Computed values

Calculations on double perovskite LiLa$_{2}$TaO$_{6}$ ([100]–[010] shear strain: +2.4%) with DFT (PBEsol) yield a calculated direct band gap of 3.973 eV.
Calculations on SrLu$_{2}$HfO$_{6}$ [R$\bar{3}$] with hybrid DFT (HSE06) yield a calculated direct band gap of 5.730 eV, a Voigt–Reuss–Hill shear modulus of 67.90 GPa, an isotropic Young's modulus in the Voigt–Reuss–Hill (VRH) scheme of 171.8 GPa, an elastic constant C$_{11}$ of 244.3 GPa, an elastic constant C$_{12}$ of 94.88 GPa and an elastic constant C$_{13}$ of 55.91 GPa.
Calculations on C$_{4}$H$_{6}$N$_{4}$O$_{4}$ [R$\bar{3}$] (pressure: 6 GPa) with SCAN+rVV10 yield a calculated direct band gap of 2.803 eV.
With hybrid DFT (HSE06), we obtain for HfPoSe$_{4}$ [P2/m] a calculated direct band gap of 1.724 eV.